Computed values

crystal	space group	functional	valence spin splitting [meV]	valence spin splitting coefficient α [eV Å]	conduction spin splitting [meV]	conduction spin splitting coefficient α [eV Å]
K5Rb3H8	R-3m	r2SCAN with spin–orbit coupling	0.00	0.00	0.00	0.00
C11H12N4O	C2/c	r2SCAN with spin–orbit coupling	0.00	0.00	0.00	0.00
C7H12ClO6P	P-1	r2SCAN with spin–orbit coupling	0.00	0.00	0.00	0.00
ZnBa2AsN	P2_1/m	r2SCAN with spin–orbit coupling	0.00	0.00	0.00	0.00
LuNaP2Se6	P-31c	r2SCAN with spin–orbit coupling	0.00	0.00	0.00	0.00
Cu2SrK2Cl6	C2/m	r2SCAN with spin–orbit coupling	0.00	0.00	0.00	0.00
CuFr2AsBr6	Fm-3m	r2SCAN with spin–orbit coupling	0.00	0.00	0.00	0.00
AgGaSe2O6	Pnma	r2SCAN with spin–orbit coupling	0.00	0.00	0.00	0.00